formula  symmetry  system  theory  remark  result
C6Br6  P21/c  -  HSE06+D3  -  d_min(C–first shell) 1.397 Å; maximum first-shell C–neighbour separation r_max 1.398 Å
Pb4HgSeTe4  I4/mmm, #139  -  r²SCAN  doubtful  refractive index at 589 nm 5.200
Cs2U2O7  C2/m, #12  biaxially strained by +0.75% in the (001) plane  DFT-LDA  -  average volume per atom 18.7 Å³/atom
TiPtAl2  P4/mmm, #123  lattice fixed to that of TiNiAl2  r²SCAN  -  electronic DOS in a window of about ±0.2 eV centered on the Fermi energy 0.306 states/eV per atom; ⟨v_F⟩ 4.866 10⁵ m/s